an isolated Si⁰–Fe⁰ atom pair (lowest-energy electronic state found) was studied in scalar-relativistic r²SCAN, where its highest occupied orbital energy (0.5 Å apart) equals -4.20 eV, its highest occupied orbital energy (0.6 Å apart) equals -4.53 eV, its highest occupied orbital energy (0.7 Å apart) equals -4.86 eV, its highest occupied orbital energy (0.8 Å apart) equals -4.20 eV, its highest occupied orbital energy (0.9 Å apart) equals -3.72 eV and its highest occupied orbital energy (1 Å apart) equals -3.70 eV.
an isolated Be⁰–La⁰ atom pair (lowest-energy electronic state found) was studied in scalar-relativistic r²SCAN, where its highest occupied orbital energy (0.125 Å apart) equals -2.36 eV, its highest occupied orbital energy (0.15 Å apart) equals -2.62 eV, its highest occupied orbital energy (0.2 Å apart) equals -2.61 eV, its highest occupied orbital energy (0.25 Å apart) equals -2.65 eV, its highest occupied orbital energy (0.3 Å apart) equals -2.76 eV and its highest occupied orbital energy (0.35 Å apart) equals -2.89 eV.
Within scalar-relativistic r²SCAN, an isolated O⁰–Xe⁰ atom pair (lowest-energy electronic state found) is found to have a highest occupied orbital energy (1.1 Å apart) of -5.69 eV, a highest occupied orbital energy (1.2 Å apart) of -5.81 eV, a highest occupied orbital energy (1.3 Å apart) of -5.95 eV, a highest occupied orbital energy (1.4 Å apart) of -6.06 eV, a highest occupied orbital energy (1.5 Å apart) of -6.15 eV and a highest occupied orbital energy (1.6 Å apart) of -6.20 eV.
an isolated He⁰–Cs⁰ atom pair (lowest-energy electronic state found) was studied in scalar-relativistic r²SCAN, where its highest occupied orbital energy (0.8 Å apart) equals -2.54 eV, its highest occupied orbital energy (0.9 Å apart) equals -2.61 eV, its highest occupied orbital energy (1 Å apart) equals -2.63 eV, its highest occupied orbital energy (1.1 Å apart) equals -2.60 eV, its highest occupied orbital energy (1.2 Å apart) equals -2.52 eV and its highest occupied orbital energy (1.3 Å apart) equals -2.44 eV.
Within scalar-relativistic r²SCAN, an isolated Al⁰–Y⁰ atom pair (lowest-energy electronic state found) is found to have a highest occupied orbital energy (1.8 Å apart) of -3.20 eV, a highest occupied orbital energy (2 Å apart) of -3.64 eV, a highest occupied orbital energy (2.2 Å apart) of -3.38 eV and a highest occupied orbital energy (2.4 Å apart) of -3.82 eV.
Within scalar-relativistic r²SCAN, an isolated Ga⁰–Sr⁰ atom pair (lowest-energy electronic state found) is found to have a highest occupied orbital energy (0.25 Å apart) of -4.34 eV, a highest occupied orbital energy (0.3 Å apart) of -3.33 eV, a highest occupied orbital energy (0.35 Å apart) of -4.32 eV, a highest occupied orbital energy (0.4 Å apart) of -2.17 eV, a highest occupied orbital energy (0.45 Å apart) of -2.37 eV and a highest occupied orbital energy (0.5 Å apart) of -3.39 eV.
Within scalar-relativistic r²SCAN, an isolated In⁰–Au⁰ atom pair (lowest-energy electronic state found) is found to have a highest occupied orbital energy (0.9 Å apart) of -6.24 eV, a highest occupied orbital energy (1 Å apart) of -6.51 eV, a highest occupied orbital energy (1.1 Å apart) of -6.11 eV, a highest occupied orbital energy (1.2 Å apart) of -5.35 eV, a highest occupied orbital energy (1.3 Å apart) of -4.62 eV and a highest occupied orbital energy (1.4 Å apart) of -4.14 eV.
Within scalar-relativistic r²SCAN, an isolated Y⁰–Bi⁰ atom pair (lowest-energy electronic state found) is found to have a highest occupied orbital energy (2.4 Å apart) of -4.40 eV and a highest occupied orbital energy (2.6 Å apart) of -4.12 eV.
an isolated La⁰–Pt⁰ atom pair (lowest-energy electronic state found) was studied in scalar-relativistic r²SCAN, where its highest occupied orbital energy (1.5 Å apart) equals -2.41 eV, its highest occupied orbital energy (1.6 Å apart) equals -2.89 eV, its highest occupied orbital energy (1.8 Å apart) equals -2.96 eV, its highest occupied orbital energy (2 Å apart) equals -3.06 eV and its highest occupied orbital energy (2.2 Å apart) equals -3.21 eV.
an isolated pair of neutral Ru and Hg atoms (lowest electronic state found) was studied in scalar-relativistic r²SCAN, where its highest occupied orbital energy (0.4 Å apart) equals -4.01 eV, its highest occupied orbital energy (0.45 Å apart) equals -3.52 eV, its highest occupied orbital energy (0.5 Å apart) equals -4.72 eV, its highest occupied orbital energy (0.6 Å apart) equals -5.44 eV, its highest occupied orbital energy (0.7 Å apart) equals -5.17 eV and its highest occupied orbital energy (0.8 Å apart) equals -4.85 eV.
Within scalar-relativistic r²SCAN, an isolated Li⁰–V⁰ atom pair (lowest-energy electronic state found) is found to have a highest occupied orbital energy (1.3 Å apart) of -3.06 eV, a highest occupied orbital energy (1.4 Å apart) of -3.07 eV, a highest occupied orbital energy (1.5 Å apart) of -2.85 eV, a highest occupied orbital energy (1.6 Å apart) of -2.68 eV, a highest occupied orbital energy (1.8 Å apart) of -3.62 eV and a highest occupied orbital energy (2 Å apart) of -3.54 eV.
an isolated Co⁰–Ge⁰ atom pair (lowest-energy electronic state found) was studied in scalar-relativistic r²SCAN, where its highest occupied orbital energy (1.2 Å apart) equals -4.01 eV, its highest occupied orbital energy (1.3 Å apart) equals -4.24 eV, its highest occupied orbital energy (1.4 Å apart) equals -3.91 eV, its highest occupied orbital energy (1.5 Å apart) equals -4.52 eV, its highest occupied orbital energy (1.6 Å apart) equals -4.63 eV and its highest occupied orbital energy (1.8 Å apart) equals -4.76 eV.
an isolated Fe⁰–Ta⁰ atom pair (lowest-energy electronic state found) was studied in scalar-relativistic r²SCAN, where its highest occupied orbital energy (0.3 Å apart) equals -5.12 eV, its highest occupied orbital energy (0.35 Å apart) equals -6.76 eV, its highest occupied orbital energy (0.4 Å apart) equals -5.51 eV, its highest occupied orbital energy (0.45 Å apart) equals -4.24 eV, its highest occupied orbital energy (0.5 Å apart) equals -4.28 eV and its highest occupied orbital energy (0.6 Å apart) equals -3.50 eV.
Within scalar-relativistic r²SCAN, an isolated Ar⁰–Tl⁰ atom pair (lowest-energy electronic state found) is found to have a highest occupied orbital energy (1.3 Å apart) of -2.80 eV, a highest occupied orbital energy (1.4 Å apart) of -2.75 eV, a highest occupied orbital energy (1.5 Å apart) of -2.69 eV, a highest occupied orbital energy (1.6 Å apart) of -2.63 eV, a highest occupied orbital energy (1.8 Å apart) of -2.56 eV and a highest occupied orbital energy (2 Å apart) of -2.56 eV.
an isolated pair of neutral Li and N atoms (lowest electronic state found) was studied in scalar-relativistic r²SCAN, where its highest occupied orbital energy (0.6 Å apart) equals -9.16 eV, its highest occupied orbital energy (0.7 Å apart) equals -8.39 eV, its highest occupied orbital energy (0.8 Å apart) equals -7.66 eV, its highest occupied orbital energy (0.9 Å apart) equals -7.03 eV, its highest occupied orbital energy (1 Å apart) equals -6.53 eV and its highest occupied orbital energy (1.1 Å apart) equals -5.04 eV.
an isolated O⁰–Cr⁰ atom pair (lowest-energy electronic state found) was studied in scalar-relativistic r²SCAN, where its highest occupied orbital energy (0.9 Å apart) equals -2.71 eV, its highest occupied orbital energy (1 Å apart) equals -2.92 eV, its highest occupied orbital energy (1.1 Å apart) equals -3.40 eV, its highest occupied orbital energy (1.2 Å apart) equals -3.43 eV, its highest occupied orbital energy (1.3 Å apart) equals -3.78 eV and its highest occupied orbital energy (1.4 Å apart) equals -4.16 eV.